compound & space group & functional & remark & formation enthalpy [eV per atom] \\
\hline
Ir3WO8 & Immm, orthorhombic & DFT (PBEsol) & - & -1.16 \\
CdHgZn5S7 & R3m & MACE-MPA-0+D3(BJ) (machine-learned potential) & - & -0.72 \\
NbSn2 & I4/mmm, tetragonal & r²SCAN+rVV10+SOC & - & -0.12 \\
Hf2ZrWN4 & Pmm2 & r²SCAN+SOC & - & -1.41 \\
Zr2Ge & I4/mcm, tetragonal & DFT (LDA) & - & -0.82 \\
SiGeS2Se2 & P21 & r²SCAN+D3(BJ) & - & -0.52 \\
KYSTe & R3m, rhombohedral & DFT (PBEsol) & - & -1.64 \\
ScZrCo4 & F-43m, cubic & hybrid DFT (HSE06) & doubtful: it includes the strain energy of another functional's geometry & 0.23 \\
NaBaSrO6I & R3 & SCAN+rVV10 & doubtful: it includes the strain energy of another functional's geometry & -1.95 \\
Ba2AlGa3Se8 & Pm, monoclinic & DFT (PBEsol) & - & -1.14 \\
CaZrPt2Al & I-4m2, tetragonal & DFT (PBEsol) & - & -0.91 \\
Ta2TiN3 & P-62c & PET-OMat-S (machine-learned potential) & - & -1.31 \\